Crystal & Symmetry & Case & Theory & Result \\
\hline
MoPt (100) surface & Pmma & 6.7 Å thick film & DFT-PBE & E$_{surf}$ 2.33 J/m² \\
molybdenum digermanide (MoGe$_{2}$) & - & (001)-cut slab, ≈12 Å thick, Ge → Al substitution at the outermost Ge sites & DFT-PBE & WF 3.49 eV \\